Computed values

Crystal & Space group & Theory & Compression modulus [GPa] & observed \\
\hline
zinc-blende SrO & F-43m & AFQMC & 65 & SrO (Fm-3m): bulk modulus 89.28 GPa (298 K, isothermal) \\
tetragonal SnMnRb2S4 & #121 & PBEsol & 25 & - \\
tetragonal Al2SiS & #122 & PBEsol & 69 & - \\
Zr2S3Se & Pm & vdW-DF3-opt1 & 37 & - \\